DFT results

Within DFT-PBEsol, NiSe2 (nickel diselenide) (I41/amd) is found to have a density of states within about 0.4 eV of the Fermi level of 0.514 states/eV per atom.

Within DFT-HSE06, ordered Cd0.6Zn0.4Te(100) (I-4m2) (4.5 Å thick layer) is found to have an electron affinity of 3.01 eV.

AsBiCa2(110) (P4/mmm) (7.5 Å thick layer) was studied in r²SCAN+SOC, where its surface energy equals 0.47 J/m2.

Within r²SCAN+rVV10, CrW(001) (P4/nmm) (12.0 Å thick layer) is found to have a density of states within about 0.2 eV of the Fermi level of 0.985 states/eV per atom.

A neutral Ga-site vacancy (site 2 of 2) in Ga2Se6Zn3 (R3) (periodic cell with 44 atoms) was studied in r²SCAN+D4 (remark: doubtful: the moment doesn't fit the electron count, so bands are partly filled on this k-mesh), where its theoretical widest gap near the Fermi level equals 1.673 eV and its theoretical gap between filled and empty levels equals 0.000 eV.

Zn substituting for Ni in MgScNi4 (F-43m) (1 in 16) was studied in DFT-PBEsol, where its substitution energy equals 0.01 eV.

Within DFT-PBEsol, the (110) surface of Rh4Pt5Zn (P4/mmm) (3.9 Å film) is found to have a theoretical band gap of 0.00 eV.

Within rev-vdW-DF2, HfTiS2Se2 (P2/m) is found to have a volume of 21.9 Å³/atom.

A (0001)-oriented film of AuCu2Sn4 (with a thickness of about 9 Å, orientation given in the ordered crystal's own axes) was studied in DFT-r2SCAN, where its density of states within about 0.2 eV of the Fermi level equals 0.396 states/eV per atom.

Within DFT-r2SCAN, S5TeZn6 (P31m) is found to have a volume of 20.9 Å³/atom.

Within DFT-r2SCAN, a neutral N-site vacancy (site 4 of 5) in N5V2W3 (Cm) (periodic cell with 30 atoms) is found to have a density of states within about 0.4 eV of the Fermi level of 0.406 states/eV per atom.

Within PBEsol+DMFT, molybdenite (molybdenum(IV) sulfide) (P63/mmc) is found to have a largest lasting moment of a d shell in the paramagnet of 0.006 μB and a largest instantaneous moment of a d shell of 1.735 μB.